Computed values

r2SCAN+rVV10 gives NaCuI2Br6 in #2 a mean Bader basin volume (Na) of 10.1 Å³, a mean Bader basin volume (Cu) of 12.7 Å³, a mean Bader basin volume (I) of 39.6 Å³ and a mean Bader basin volume (Br) of 34.8 Å³. DFT-r2SCAN gives YBiO4 in #13 a mean Bader basin volume (Y) of 12.0 Å³, a mean Bader basin volume (Bi) of 13.2 Å³ and a mean Bader basin volume (O) of 13.4 Å³. DFT-r2SCAN predicts that Na2PbTeO6 in #34 has a mean Bader basin volume (Na) of 8.2 Å³, a mean Bader basin volume (Pb) of 14.5 Å³, a mean Bader basin volume (Te) of 8.8 Å³ and a mean Bader basin volume (O) of 15.3 Å³. r2SCAN+rVV10 gives K6TcP4 in P63mc a mean Bader basin volume (K) of 24.4 Å³, a mean Bader basin volume (Tc) of 18.2 Å³ and a mean Bader basin volume (P) of 43.2 Å³.